Simulation summary

Ni2Co3Al3 (P4mm) by PBEsol → calculated band-gap energy 0.00 eV